Compound	Functional	Remark	Result
cubic YMg (100) on orthorhombic Sr2Si (001)	r2SCAN+rVV10 with HSE06 band edges	this method failed a lab check: a barrier's change between two metals on one substrate	n-type Schottky barrier height 0.194 eV; p-type Schottky barrier height 0.598 eV
tetragonal Ba2HfS4 (101) deposited on monoclinic ZrO2 (110)	r2SCAN+rVV10	-	W_sep 1.40 J m⁻²; closest atomic contact across the interface 2.05 Å; dipole-induced potential shift at the interface 0.125 eV
P6422 TaSi2(10-11) on Pnma Ca2Ge(001)	r2SCAN+rVV10	-	closest atomic contact across the interface 2.40 Å; dipole-induced potential shift at the interface 2.24 eV
cubic LaPb3 (110) deposited on monoclinic La2SiO5 (100)	r2SCAN+rVV10	-	closest atomic contact across the interface 2.42 Å; dipole-induced potential shift at the interface 1.92 eV